Calculated properties

* a CuInP2S6-type monolayer of CuInP2Se6, at -1% biaxial strain, relaxed from a polar start, dipole pointing up: HSE06 on r²SCAN+rVV10 geometries (remark: not checked against measurements) out-of-plane 2D polarization (positive upward) 3.33 pC/m, electrostatic potential step (vacuum above minus below) 0.376 V